NiAg2GeO4 [Pc] was studied in r2SCAN, where its net magnetic moment μ equals 0.3 μB per atom.